First-principles data

compound; case; theory; remark; result
a Si dangling bond (backed by two Si and one O) near the interface of Al2O3 on Si(001); 0.6 Å into the Si from interface 1, the upper (001) face of Si against Al2O3, total charge 0, reaction: Si• + NH3 → Si-NH2 + H; r2SCAN+rVV10; "one path at one site in one model; the bonds that change differ from those named; the released atom ends up bonded, not free; not checked against measurements"; "apparent activation energy relative to the separated neutral dangling bond and gas-phase NH3 0.21 eV; E_FS − E(DB⁰) − E(NH3, gas) -0.04 eV"
Si dangling bond back-bonded to three Si atoms near the HfO2/Si(001) interface; 0.7 Å into the Si from interface 2, the lower (001) face of Si against HfO2, total charge 0, reaction: Si• + NH3 → Si-NH2 + H; r2SCAN; "one path at one site in one model; the released atom ends up bonded, not free; more than one step, with one saddle converged; not checked against measurements"; apparent activation energy relative to the separated neutral dangling bond and gas-phase NH3 0.37 eV
Si2N2O layer on Si(001); Si dangling bond (backed by three Si, a centre of the Pb family) near the interface, 0.8 Å into the Si from interface 1, total charge 0, reaction: Si• + NH3 → Si-NH2 + H; HISS; "one path at one site in one model; the bonds that change differ from those named; the released atom ends up bonded, not free; not checked against measurements"; apparent activation energy relative to the separated neutral dangling bond and gas-phase NH3 1.74 eV
a Si dangling bond (backed by three C) near the interface of SiO2 on the polar faces of 4H-SiC; 0.8 Å into the 4H-SiC from interface 1, the Si face, (0001), of 4H-SiC against SiO2, total charge 0, reaction: Si• + NH3 → Si-NH2 + H; HISS; "one path at one site in one model; an end point may not be fully relaxed; more than one step, with one saddle converged; not checked against measurements"; apparent activation energy relative to the separated neutral dangling bond and gas-phase NH3 2.64 eV
Ge dangling bond back-bonded to three O atoms near the GeO2/Ge(001) interface; 3.7 Å into the amorphous GeO2 from interface 2, total charge 0, reaction: Ge• + NH3 → Ge-NH2 + H; HISS; "one path at one site in one model; the bonds that change differ from those named; an end point may not be fully relaxed; not checked against measurements"; apparent activation energy relative to the separated neutral dangling bond and gas-phase NH3 1.32 eV
threefold-coordinated Si atom (O_3≡Si•) near the interface of SiO2 on Si(001) (model 2); 2.6 Å into the amorphous SiO2 from interface 1, total charge 0, reaction: Si• + NH3 → Si-NH2 + H; LC-ωPBE; "one path at one site in one model; the released atom ends up bonded, not free; an end point may not be fully relaxed; a higher saddle may be missing; more than one step, with one saddle converged; not checked against measurements"; apparent activation energy relative to the separated neutral dangling bond and gas-phase NH3 0.98 eV
near-interface Si dangling bond with three O back-bonds at SiO2/Si-strained Si0.75Ge0.25(110); 4.3 Å into the amorphous SiO2 from interface 2, total charge 0, reaction: Si• + NH3 → Si-NH2 + H; LC-ωPBE; "one path at one site in one model; the bonds that change differ from those named; an end point may not be fully relaxed; not checked against measurements"; apparent activation energy relative to the separated neutral dangling bond and gas-phase NH3 0.49 eV